Computed values

PtAl2 (Fm-3m), dissolved Ca, rich limits set by the pure elements or spontaneous vacancies, ignoring other compounds by r2SCAN (remark: this method missed its lab check) => activation energy for Al-vacancy-mediated diffusion at equilibrium under Pt-rich conditions, referenced to the most stable site 1.39 eV, equilibrium activation energy for diffusion by the Al vacancy mechanism, relative to its most stable site (Al-rich limit) 3.06 eV
cubic AlSc (#221), Fe dissolved, rich limits set by the pure elements or spontaneous vacancies, ignoring other compounds by r2SCAN (remark: this method missed its lab check; this route is in doubt) => activation energy for Al-vacancy-mediated diffusion at equilibrium under Sc-rich conditions, referenced to the most stable site 3.26 eV, equilibrium activation energy for diffusion by the Al vacancy mechanism, relative to its most stable site (Al-rich limit) 4.42 eV
cubic AuAl2 (purple gold) (#225), W dissolved, rich limits set by the pure elements or spontaneous vacancies, ignoring other compounds by PBEsol on r²SCAN geometries (remark: the same calculation in r2SCAN missed its lab check) => activation energy for Al-vacancy-mediated diffusion at equilibrium under Au-rich conditions, referenced to the most stable site 2.56 eV, equilibrium activation energy for diffusion by the Al vacancy mechanism, relative to its most stable site (Al-rich limit) 4.19 eV
tetragonal CuAl2 (copper dialuminide) (#140), La dissolved, rich limits set by the pure elements or spontaneous vacancies, ignoring other compounds by r2SCAN (remark: this method missed its lab check; this route is in doubt) => activation energy for Al-vacancy-mediated diffusion at equilibrium under Cu-rich conditions, referenced to the most stable site 1.69 eV, equilibrium activation energy for diffusion by the Al vacancy mechanism, relative to its most stable site (Al-rich limit) 1.93 eV